Compound; Space group; System; experiment; Theory; Result
Li₉Rh₄Cd₂In₅; R3m; -; -; r2SCAN+rVV10; ΔH_f -0.3 eV/atom
Tl₂LaBr₅; Pnma; -; -; r2SCAN+rVV10; ΔH_f -1.7 eV/atom
EuPtN; P42/mmc; -; -; r²SCAN; atomic volume 18 A^3/atom
CrGe₂O₆; Amm2; -; -; r2SCAN+U; "mass per unit volume 5.76 g/cc; formation energy ΔE_cp relative to the most competing phases 20 meV per atom; electronic DOS g(E_F) 0.11 per eV per atom"
hexagonal YbCu5; P6/mmm; -; -; r²SCAN; "mass per unit volume 9.39 g/cc; formation energy ΔE_cp relative to the most competing phases -39 meV per atom; cohesive energy (E_coh) 3.75 eV/atom; electronic DOS g(E_F) 0.64 per eV per atom"
barium peroxide; P6₃/mmc; -; BaO2 (I4/mmm): formation enthalpy -152.4 kcal/mol (291 K); r²SCAN; ΔH_f -2.0 eV/atom
KSn₂I₅; I4/mcm; element: K; -; PBEsol, harmonic; "lowest Γ-point optical phonon frequency (PBEsol, negative if imaginary) 7 cm-1; PBEsol maximum zone-center phonon frequency without the nonanalytic term 131 cm-1; minimum phonon wavenumber over wave vectors that double the unit cell (DFT-PBEsol, negative when imaginary) -19 cm-1; largest imaginary phonon frequency from PBEsol (shown as negative, 0 if none) -19 cm-1; highest phonon frequency calculated with PBEsol 140 cm-1"
Ru8H3; P-3m1; no spin; -; PBE; bulk modulus B 298 GPa
MnIrPt; I4mm; -; -; r²SCAN; atomic volume 14 A^3/atom
zirconium germanate; I4₁/amd; -; -; r²SCAN; "mass per unit volume 5.35 g/cc; formation energy ΔE_cp relative to the most competing phases 20 meV per atom; cohesive energy (E_coh) 6.27 eV/atom"
Li2C3Se; R32; -; -; r²SCAN; "mass per unit volume 2.45 g/cc; cohesive energy (E_coh) 5.42 eV/atom; electronic DOS g(E_F) 0.001 per eV per atom"
KNaTiO₃; C2/c; -; -; r2SCAN+rVV10; ΔH_f -2.7 eV/atom
Rb3Pt2Sc3S10; Cm; -; -; r2SCAN+rVV10; ΔH_f -1.5 eV/atom
Mg₂GeSiO₆; R3; -; -; HSE06; calculated smallest direct gap 6.87 eV
B2 TaW; -; -; -; PBE; ΔH_f -0.1 eV/atom
Na₄Co₃O₈; P4₁32; -; -; r2SCAN+U; ΔH_f -1.3 eV/atom
Mn₅Fe₂S₈; P4̄2m; -; -; r²SCAN; atomic volume 21 A^3/atom
Mg₇Pd; P2₁/m; -; -; r²SCAN; atomic volume 20 A^3/atom
CsH₄F₅; Fdd2; -; -; r2SCAN, of the electrons alone, at long wavelengths; "refractive index 1.333; birefringence 0.022"
Hf5B2O13; C2; -; -; PBE; net spin moment 0.0 μB/atom
Cs2(OH)2·H2O; C2; -; -; r²SCAN; ΔH_f -1.3 eV/atom
TlInGe₂Se₆; P1; -; -; r2SCAN+rVV10; net spin moment 0.0 μB/atom
Li3Rh2H9; P-3m1; -; -; r²SCAN; Bader charge on H -0.31 e
CsSrTaO4; Cmcm; -; -; HSE06; calculated band gap 4.4 eV